Calculated properties

Calculations on Mo(PF3)6 adsorbed on Si-terminated tetragonal MoSi2(112) precovered with 3.6 CH3 per nm² (1.65 nm² cell) with r²SCAN+rVV10//rev-vdW-DF2 (remark: the same calculation in rev-vdW-DF2 missed its lab check on clean surfaces) yield an adsorption energy (negative if bound) of -0.67 eV and a change in adsorption energy from the clean surface (positive if weaker) of -0.03 eV.
Calculations on a C atom (bonded to 3 H and Si; one of 5 alike) of intact adsorbed SiMe3(NHSiMe3) on clean monoclinic HfO2(001) slab (θ = 0.95 nm⁻²) with r²SCAN ΔSCF on r²SCAN+rVV10 geometries (remark: not checked against measurements; the surface is metastable, as it has a lower form; at best metastable, as a reacted form is lower; a bond of the surface opens) yield a core-level C 1s binding-energy shift (relative to C bonded to 3 H and Si in gaseous SiMe3(NHSiMe3)) of 0.01 eV, an initial-state part of the C 1s shift (relative to C bonded to 3 H and Si in gaseous SiMe3(NHSiMe3)) of 0.78 eV and a final-state (screening) part of the C 1s shift (relative to C bonded to 3 H and Si in gaseous SiMe3(NHSiMe3)) of -0.77 eV.
Calculations on SiH3(NMe2) adsorbed on fluorinated hexagonal La2O3(0001), with 15.0 F per nm² (molecular adsorbate, areal density 0.83 nm⁻²) with rev-vdW-DF2//r²SCAN+rVV10 (remark: not checked against measurements; one of several forms of this termination; the surface is metastable, as it has a lower form) yield an adsorption energy (negative if bound) of -0.88 eV.
Calculations on the O-Sn pair (O_i–Sn_In) in bixbyite indium sesquioxide (Ia-3) (charge 0, spin 1/2, on the In site with 6 O at a mean 2.19 Å, about C1 symmetry, nucleus: In with 6 O at 2.13 to 2.31 Å, 3.17 Å from the atom with the most spin) with PBEsol on HSE06 geometries (remark: this charge is never the stable one) yield a quadrupole coupling eQVzz/h of ¹¹⁵In of 193 MHz and a net spin on the atom (in its Voronoi cell) of -0.002 electrons.